First-principles data

Formula; Symmetry; Functional; Result
MoN2; P-6m2; harmonic phonons in HSE06 (as a correction to r²SCAN's); "mean phonon wavenumber at the HSE06 level 569 cm^-1; E_ZPE from HSE06 phonons 105.8 meV/atom; lowest HSE06 vibrational wavenumber among modes doubling the primitive unit cell (imaginary modes listed as negative) 166 cm^-1; maximum phonon frequency (HSE06) 1161 cm^-1"
columbite-type MgNb2O6; -; harmonic phonons in HSE06 (as a correction to r²SCAN's); "mean phonon wavenumber at the HSE06 level 395 cm^-1; E_ZPE from HSE06 phonons 73.5 meV/atom; lowest phonon frequency at cell-doubling wavevectors (HSE06, negative if imaginary) 43 cm^-1; maximum phonon frequency (HSE06) 931 cm^-1; rms vibrational amplitude of magnesium along a single axis at 0 K with the HSE06 hybrid functional 0.0519 Å; HSE06 mean force constant of Mg 134 N/m"
cubic SnO2; Pa-3; harmonic phonons in HSE06 (as a correction to r²SCAN's); "mean phonon wavenumber at the HSE06 level 387 cm^-1; E_ZPE from HSE06 phonons 72.1 meV/atom; lowest HSE06 vibrational wavenumber among modes doubling the primitive unit cell (imaginary modes listed as negative) 105 cm^-1; maximum phonon frequency (HSE06) 700 cm^-1"
SrCuBS4; P42/mnm; harmonic phonons in HSE06 (as a correction to r²SCAN's); "mean phonon wavenumber at the HSE06 level 280 cm^-1; E_ZPE from HSE06 phonons 52.0 meV/atom; lowest phonon frequency at cell-doubling wavevectors (HSE06, negative if imaginary) 27 cm^-1; maximum phonon frequency (HSE06) 762 cm^-1; rms vibrational amplitude of copper along a single axis at 0 K with the HSE06 hybrid functional 0.0468 Å; HSE06 mean force constant of Cu 240 N/m"